Ru4Rh3Ni (11-20) [P-6m2] (4.0 Å thick layer) was studied in DFT (PBEsol), where its surface energy equals 3.23 J/m2. RuPtO4 (010) [P21/c] (9.0 Å thick layer) was studied in MACE-MPA-0 (machine-learned potential), where its surface energy equals 1.23 J/m2. Within r²SCAN+rVV10, the (110) surface of V2MoCr [Fm-3m] (10.5 Å film) is found to have a surface energy of 3.28 J/m2. TiAuAl (110) [I4mm] (8.3 Å thick layer) was studied in DFT (PBEsol), where its surface energy equals 1.63 J/m2. Within AM05, the (10-10) surface of Ti6Bi2P [P-62m] (12.5 Å film) (remark: doubtful: it includes the strain energy of another functional's geometry) is found to have a surface energy of 1.25 J/m2. The (11-20) surface of MgPbSnSe3 [P3m1] (8.3 Å film) was studied in HSEsol (remark: doubtful: it includes the strain energy of another functional's geometry), where its surface energy equals 0.31 J/m2. Within MACE-MPA-0 (machine-learned potential), SrRuGa (101) [P4/nmm] (3.8 Å thick layer) is found to have a surface energy of 0.86 J/m2. Within r²SCAN+SOC, the (101) surface of Ti5WRu4 [P4/mmm] (9.0 Å film) (remark: doubtful: it includes the strain energy of another functional's geometry) is found to have a surface energy of 3.05 J/m2. Y4IrAg3 (110) [P4/mmm] (7.4 Å thick layer) was studied in vdW-DF-C09 (remark: doubtful: it includes the strain energy of another functional's geometry), where its surface energy equals 1.43 J/m2. Within DFT (PBEsol), TaSn2 (101) [I4/mcm] (10.8 Å thick layer) is found to have a surface energy of 1.26 J/m2. TiGaAl (001) [I41/amd] (6.0 Å thick layer) was studied in DFT (r2SCAN), where its surface energy equals 1.75 J/m2. The (010) surface of CuNiSbS3 [P212121] (3.7 Å film) was studied in vdW-DF2 (remark: doubtful: it includes the strain energy of another functional's geometry), where its surface energy equals 0.41 J/m2.